Compound & Symmetry & System & Functional & Remark & Result \\
\hline
SrScAgSSe2 & Cmcm & (110) surface, 7.7 Å film & DFT-HSE06 & - & ionisation energy 5.38 eV \\
Pd$_8$ZnIn$_2$ & - & slab model of the (110) surface, thickness: approx. 12 Å, indexing: ordered cell, substitution: Cd for outermost In & DFT-PBEsol & - & E$_{vac}$ − E$_F$ 4.67 eV \\
CaAl$_2$O$_4$ & P2$_1$/m & hafnium substitutional on aluminum (site 2 of 2), site fraction 1/8 & r²SCAN+D3(BJ)-ATM & - & net spin magnetisation per cell 1 Bohr magnetons; largest single-site spin moment (m$_{max}$) 0.117 Bohr magnetons \\
Sr$_3$Ir$_4$Sn$_4$ & I$\bar{4}$2m & neutral hydrogen interstitial, simulation box of 33 atoms & DFT-PBEsol & - & mean density of states in a window of roughly ±0.4 eV centred on E$_F$ 0.438 states/eV per atom \\
MgZn$_2$Te$_3$ & Cc & bromine substitutional on tellurium (site 3 of 3), site fraction 1/18 & DFT-r2SCAN & - & substitutional energy 1.17 eV \\
Bi$_7$SbS$_{12}$ & Pm & - & r²SCAN+D3(BJ) & - & theoretical band gap 1.55 eV \\
Rb$_2$CoSe$_2$ & Ibam & manganese substitutional on cobalt, site fraction 1/6 & r²SCAN+rVV10 & not the ground state & net spin magnetisation per cell 20 Bohr magnetons; largest single-site spin moment (m$_{max}$) 4.428 Bohr magnetons \\
CaPd2Sn & P63/mmc & (10-10) surface, 7.9 Å film & DFT-PBEsol & - & E$_{vac}$ − E$_F$ 3.56 eV \\
LaAgZn$_2$ (001) surface & Pnma & film thickness 15.3 Å & DFT-HSE06 & - & mean density of states in a window of roughly ±0.2 eV centred on E$_F$ 0.641 states/eV per atom \\
Sc$_6$O$_5$ & C2/m & neutral oxygen-site vacancy (site 2 of 3), simulation box of 33 atoms & DFT-PBEsol & - & mean density of states in a window of roughly ±0.4 eV centred on E$_F$ 0.507 states/eV per atom \\
BaInGa$_2$Ge (100) surface & C2 & film thickness 7.2 Å & MACE-MPA-0 (machine-learned potential) & - & γ$_{surf}$ 0.42 J m⁻² \\
Hf$_2$TeSe$_7$ & Pm & - & DFT-PBEsol & - & isotropic aggregate V$_P$ 3.336 km/s; transverse wave speed c$_T$ in a polycrystalline solid 2.134 km/s; Debye temperature Θ$_D$ from the average sound velocity 240.4 K \\
LaYCu2 & Fm-3m & Co substituting for Cu, 1 in 16 & DFT-HSE06 & - & mean density of states in a window of roughly ±0.4 eV centred on E$_F$ 0.646 states/eV per atom \\
Mg$_3$BN$_3$ & P6$_3$/mmc & strontium substitutional on magnesium (3-fold site), site fraction 1/24 & DFT-HSE06 & - & theoretical largest energy gap near the Fermi level 1.345 eV; theoretical highest occupied to lowest unoccupied eigenvalue gap 1.345 eV \\
Nb$_2$WSe$_2$Te$_4$ & P3m1 & neutral niobium-site vacancy (site 2 of 2), simulation box of 36 atoms & DFT-HSE06 & - & mean density of states in a window of roughly ±0.4 eV centred on E$_F$ 0.342 states/eV per atom \\
MgAg$_2$Cu & I4/mmm & - & DFT-PBEsol & - & formation enthalpy -0.09 eV/atom \\